Computed values

When a Ge DB backed by three Ge atoms near the Ge(001)/HfO2 interface (0.7 Å into the Ge from interface 2, the lower (001) face of Ge against HfO2, total charge 0, reaction: Ge-H + HF → Ge-F + H2) is calculated with DFT-HSE06 (remark: one path at one site in one model; an end point may not be fully relaxed; not checked against measurements), the final-state energy E_FS measured from the neutral passivated site and gas-phase HF at infinite separation is -0.21 eV and the ΔE_rxn (separated reactants → separated products) is -0.32 eV.
We ran r2SCAN+rVV10 on a Si dangling bond (backed by three Si, a centre of the Pb family) near the interface of Si(001)/SiO2 interface, model 3 (0.9 Å into the Si from interface 1, total charge 0, reaction: Si-H + HF → Si-F + H2) (remark: one path at one site in one model; the products have a lower arrangement; not checked against measurements) and found that its final-state energy E_FS measured from the neutral passivated site and gas-phase HF at infinite separation is -0.90 eV.